tetragonal (P42/nmc) ZrO2 with Ca on 6.25% of the cation sites and compensating vacancies on 3.12% of the O sites, clamped to the polar phase's (001) plane at +2% biaxial strain, in its own lowest orientation, one quasi-random Zr30Ca2O62 cell
functional: r2SCAN+rVV10
remark: the tetragonal cell is distorted, and is tetragonal only on average
mean Bader net atomic charge on calcium: 1.60 e
mean Bader net atomic charge on zirconium: 2.69 e
mean Bader net atomic charge on oxygen: -1.35 e